{"compound": "tetragonal Ru3FeLa4As4O4", "space_group": "P-4m2, tetragonal", "method": "DFT (r2SCAN)", "nearest neighbours (La–O) [Å]": 2.37, "nearest neighbours (Ru–As) [Å]": 2.42, "nearest neighbours (Fe–As) [Å]": 2.43}
{"compound": "tetragonal CrIn3F6", "space_group": "P4/mnc, tetragonal", "method": "r2SCAN+U", "nearest neighbours (Cr–F) [Å]": 1.92, "nearest neighbours (In–F) [Å]": 2.62}
{"compound": "hexagonal GaInZr4C2", "space_group": "P-6m2, hexagonal", "method": "DFT (r2SCAN)", "nearest neighbours (Zr–C) [Å]": 2.30, "nearest neighbours (Zr–Ga) [Å]": 2.98, "nearest neighbours (Zr–In) [Å]": 3.17}
{"compound": "triclinic C8H12F6N3P", "space_group": "P-1, triclinic", "method": "r2SCAN+rVV10", "nearest neighbours (C–H) [Å]": 1.08, "nearest neighbours (C–N) [Å]": 1.16, "nearest neighbours (P–F) [Å]": 1.61}